Crystal & Space group & System & Functional & Remark & Expansion perpendicular to the sheet [Å] \\
\hline
copper & Fm-3m, cubic & decohesion at a (111) layer of tin atoms substituting for copper, Sn in the uncleaved crystal, Sn areal density 6.03 nm⁻², i.e. 1 per 3 primitive 2D cells, uncharged cell, interlayer spacing 2.06 Å at the cut & r²SCAN & estimated from the stress that remains & 0.39 \\